compound, system, theory, remark, result
"bare Si0.5Ge0.5(100), with buckled dimers (p(2×2))", "C atom (in CH3; bonded to 3 H, and to Si of the surface) of reacted AlMe2(OiPr) (split into C4H10AlO (on Ge and Si) and CH3 (on Si)), coverage 0.82 per nm²", r²SCAN+rVV10, one random arrangement of the alloy; other products may be lower, C-H bond distance 1.09 Å; C–Si bond length to the surface 1.89 Å; height z (z = 0 at the top heavy atom of the adsorbate-free surface) 1.3 Å
amorphous Si3N4 terminated with 4.3 F and 4.3 NH per nm², "C atom (bonded to H and 2 C; one of 5 alike) of intact adsorbed aniline, areal coverage of 0.86 per square nanometer", r²SCAN+rVV10, "one small patch, and a learned potential made the glass; the surface is metastable, as it has a lower form", C-H bond distance 1.08 Å; carbon–carbon bond length 1.39 Å; height z (z = 0 at the top heavy atom of the adsorbate-free surface) 0.2 Å